| compound | space group | case | theory | remark | result |
|---|---|---|---|---|---|
| Mg$_{3}$HgSe$_{4}$ | P$\bar{4}$3m | substitutional Li on the Hg site (Li$_{Hg}$), at the defect's most favorable μ limit | r2SCAN+rVV10 with HSE06 band edges | further charges may be stable | formation energy with Fermi level at valence band top (charge +1) 1.27 eV; formation energy with Fermi level at valence band top (charge 0) 1.01 eV; formation energy with Fermi level at valence band top (charge -1) 1.64 eV |
| Mg2C | Fm-3m | interstitial H, in the growth that favours it most | r2SCAN with HSE06 band edges | further charges may be stable | formation energy with Fermi level at valence band top (charge +1) 0.01 eV; formation energy with Fermi level at valence band top (charge -1) 2.74 eV |